First-principles data

The (210) surface of Nb5Sb4 (space group I4/m) was studied in r²SCAN (remark: perhaps lowered by a distortion), where its surface energy γ equals 0.95 J/m2. Within r²SCAN, the (001) facet of Rh2Os3Ni3Ta4 (space group Pm) (no spin) is found to have a surface energy γ of 2.69 J/m2. The (112) surface of CuAlBPN4 (space group I-4) was studied in r²SCAN (remark: may be polar), where its surface energy γ equals 2.13 J/m2. The (10-11) facet of Zr5Hf2B4N4 (space group R3m) was studied in r²SCAN, where its surface energy γ equals 2.57 J/m2. The (410) surface of CsScRu(CN)6 (space group F-43m) was studied in r²SCAN, where its surface energy γ equals 0.68 J/m2. The (001) facet of WNa5SbSe8 (space group I-4m2) was studied in r2SCAN+rVV10, where its surface energy γ equals 0.29 J/m2. The (001) facet of PtSr4BO3N (space group Imm2) was studied in r2SCAN+rVV10 (remark: perhaps lowered by a distortion), where its surface energy γ equals 0.71 J/m2. Within r2SCAN+U+rVV10, the (130) surface of Cu3O4 (space group Cmmm) is found to have a surface energy γ of 0.80 J/m2. The (0001) facet of Hf6ON2 (space group P-31m) was studied in r²SCAN, where its surface energy γ equals 2.08 J/m2. Within PBEsol, the (10-10) surface of V3IrAl2 (space group P6/mmm) is found to have a surface energy γ of 2.56 J/m2. Within r²SCAN, the (101) surface of Zn2PtO4 (space group Imma) is found to have a surface energy γ of 1.19 J/m2. The (112) facet of SnK4Se4 (space group P-42_1c) was studied in r2SCAN+rVV10, where its surface energy γ equals 0.33 J/m2.